First-principles data

* clean Mo(110), C atom (in C10H9Ni; bonded to H, 2 C and Ni; one of 4 alike) of reacted NiCp2 (split into C10H9Ni (on Mo) and H (on Mo)), surface concentration Γ = 0.89 nm⁻²: r2SCAN on r2SCAN+rVV10 geometries (remark: other products may be lower) net Bader charge of the carbon atom in the ground state -0.11 e, QTAIM charge of C in the presence of the core hole, including the hole's charge -1.23 e, Bader electron gain ΔN of the adsorbate in response to core ionization (overestimates the transferred charge) 0.92, range (max − min) of C 1s shifts over like atoms in the initial-state approximation 0.20 eV
* Re_1 on monolayer WS2: r2SCAN+rVV10 (remark: this method missed its lab check on metal adatoms; the adatom is metastable, as it's lower once it enters or rearranges the surface) atomic adsorption energy with respect to the isolated atom (negative means binding) -1.143 eV
* SiH-covered Ir(100), periodic surface cell of 1.19 square nanometres: optB88-vdW//rev-vdW-DF2 average formation energy per adsorbed species at 10.9 per square nanometre, relative to SiH4 and H2 in the gas phase -2.19 eV, average formation energy per adsorbed species at 11.8 per square nanometre, relative to SiH4 and H2 in the gas phase -2.04 eV, average formation energy per adsorbed species at 13.4 per square nanometre, relative to SiH4 and H2 in the gas phase -1.73 eV
* bare Au(111), ordered monolayer of the sulfonic acid C6H6O3S (R-SO3H → RSO3* + ½ H2, R = phenyl), 3.92 molecules per nm², 2 per cell: r2SCAN+rVV10 on rev-vdW-DF2 geometries (remark: not checked against measurements; without the herringbone reconstruction) per-molecule reaction energy ΔEr (from the uncoated surface and gaseous reactant, ΔEr < 0 favorable) -0.60 eV, substrate workfunction (WF) before SAM deposition 5.30 eV
* rutile TiO2 with 1 Pb_Ti and 2 H_i per 16-f.u. cell, lowest-energy configuration in the search, zero-stress geometry, symmetry P1, a ≤ b along the parent rutile axes: DFT-LDA (remark: not checked against measurements; the rutile cell can't hold a distortion that may lower it) a 4.522 angstrom, b 4.690 angstrom, length of lattice vector c 2.977 angstrom, volume per formula unit 31.55 Å3, maximum deviation of the cell angles from 90° 1.5 °
* amorphous In-Ga-Zn oxide (In:Ga:Zn = 5:1:3), In atom (neighbours O at 2.02, 2.07, 2.26 and 2.27 Å; H at 1.79 Å; nearest metal Zn at 3.31 Å; 1.79 Å from the defect) at an O vacancy holding two H (charge +2; as one H on metal and a hydroxyl; the missing O was bonded to 2 In, 1 Ga and 1 Zn; nearest metals In at 2.2 Å, Zn at 2.2 Å, In at 2.3 Å, Ga at 2.3 Å and In at 3.4 Å): HSE06 on r2SCAN geometries (remark: such values missed their lab check, which had only other elements; a learned potential made the glass) C_Q (e²qQ/h) of ¹¹⁵In 259 MHz, electric field gradient asymmetry parameter 0.09
* w-AlN, pair made of a substitutional Y impurity at the Al site and a N vacancy, charge -2, spin 1/2, about Cs symmetry, nucleus: N with 4 Al at 1.86 to 1.99 Å, 3.53 Å from the atom with the most spin, mean of 2 alike: r2SCAN on HSE06 geometries Voronoi spin population of the atom 0.069 electrons
* vacancy-compensated Ga-doped Pca2₁ ZrO2, Ga on 6.25% of cation sites and vacancies on 1.56% of O sites, biaxially strained (+1%) (001) film, single Zr30Ga2O63 SQS, coherent polarization reversal, O-crossing path through Pbcm (cation planes traversed): r2SCAN+rVV10 mean anion displacement relative to the cations 0.778 angstrom, path-averaged dynamical charge of the anion -2.03 e